First-principles data

CoCuNi₂ in F4̄3m | PET-OMat-S (machine-learned potential) (remark: without LO-TO splitting) | highest phonon wavenumber at q = 0 (without LO–TO splitting): 262 1/cm
AgCuAl in Imm2 | MACE-MPA-0 (machine-learned potential) (remark: without LO-TO splitting) | highest phonon wavenumber at q = 0 (without LO–TO splitting): 230 1/cm
Al₂CuNi₂ in I4/mmm | PBEsol (remark: without LO-TO splitting) | highest phonon wavenumber at q = 0 (without LO–TO splitting): 316 1/cm
AuCu3-type LaPd₃, under biaxial strain of -3% in the (001) plane, other dimensions fixed | PBEsol (remark: without LO-TO splitting) | highest phonon wavenumber at q = 0 (without LO–TO splitting): 188 1/cm
Ca₂HfO₆Sn in I4/m | MACE-MPA-0 (machine-learned potential) (remark: without LO-TO splitting) | highest phonon wavenumber at q = 0 (without LO–TO splitting): 784 1/cm
Mg₂O₆SiSn in R3 | r2SCAN (remark: without LO-TO splitting) | highest phonon wavenumber at q = 0 (without LO–TO splitting): 714 1/cm
dititanium nitride in R3̄m | PBE (remark: without LO-TO splitting) | highest phonon wavenumber at q = 0 (without LO–TO splitting): 606 1/cm
O₆Pb₂TaTi in Fm3̄m | SevenNet-0 (machine-learned potential) (remark: without LO-TO splitting) | highest phonon wavenumber at q = 0 (without LO–TO splitting): 750 1/cm